First-principles data

Formula, Space group, Case, Functional, Remark, Surface energy per unit area [J/m²]
Nb4SnSe8, F-43m, "(001) face, thickness t = 5.3 Å", PET-OMAD-S (machine-learned potential), -, 0.35
Ti5NiGa4, P4/mmm, "(110) face, thickness t = 7.8 Å", HISS, doubtful: it includes the strain energy of another functional's geometry, 1.83